{"compound": "Cs₃Au₂N₃", "space_group": "P3̄m1", "method": "HSE06, on r2SCAN+rVV10's cells", "pressure derivative of the HSE06 energy gap [meV per GPa]": 7.4}
{"compound": "KCuZnTe2", "space_group": "I-4m2", "method": "HSE06, on r2SCAN's cells", "pressure derivative of the HSE06 energy gap [meV per GPa]": 104.3}
{"compound": "K₂CdSn", "space_group": "Cmcm", "method": "HSE06, on r2SCAN's cells", "pressure derivative of the HSE06 energy gap [meV per GPa]": -49.3}
{"compound": "CsRbSe", "space_group": "Pnma", "method": "HSE06, on r2SCAN+rVV10's cells", "pressure derivative of the HSE06 energy gap [meV per GPa]": 250.1}
{"compound": "Te3O8", "space_group": "C2", "method": "HSE06, on r2SCAN's cells", "pressure derivative of the HSE06 energy gap [meV per GPa]": 86.8}
{"compound": "Cs2OsO4Cl2", "space_group": "R3m", "method": "HSE06, on r2SCAN+rVV10's cells", "pressure derivative of the HSE06 energy gap [meV per GPa]": 125.9}
{"compound": "Sr2NI", "space_group": "R-3m", "method": "HSE06, on r2SCAN's cells", "pressure derivative of the HSE06 energy gap [meV per GPa]": 91.9}
{"compound": "CsCuZrSe3", "space_group": "Cmcm", "method": "HSE06, on r2SCAN+rVV10's cells", "pressure derivative of the HSE06 energy gap [meV per GPa]": -29.6, "HSE06 band gap volume deformation potential [eV]": 1.11}
{"compound": "Cs2InGaF6", "space_group": "Fm-3m", "method": "HSE06, on r2SCAN's cells", "pressure derivative of the HSE06 energy gap [meV per GPa]": -67.2, "HSE06 band gap volume deformation potential [eV]": 2.77}
{"compound": "Cs2O", "space_group": "Fd-3m", "method": "HSE06, on r2SCAN+rVV10's cells", "pressure derivative of the HSE06 energy gap [meV per GPa]": 350.6}
{"compound": "K₂NaSe₂Br", "space_group": "P6₃/mmc", "method": "HSE06, on r2SCAN+rVV10's cells", "pressure derivative of the HSE06 energy gap [meV per GPa]": 38.0}
{"compound": "Rb₂NaLiTe₂", "space_group": "P4̄m2", "method": "HSE06, on r2SCAN's cells", "pressure derivative of the HSE06 energy gap [meV per GPa]": 182.2}